DFT results

near-interface O vacancy in SiO2/4H-SiC(11-20), 4.7 Å into the amorphous SiO2 from interface 2, at a site bonded to 2 Si by HISS (remark: one site in one model; not converged with the cell's size; the same calculation in HSE06 missed its lab check) → thermodynamic transition level ε(+2/0) relative to the 4H-SiC valence band maximum 1.29 eV